Simulation summary

Crystal; Symmetry; System; Functional; Electronic density of states near the Fermi level (within about 0.2 eV) [states/eV per atom]
(001) monoclinic ZnIrCa4 surface; C2/c, no. 15; 8.2 Å slab; GAM; 0.823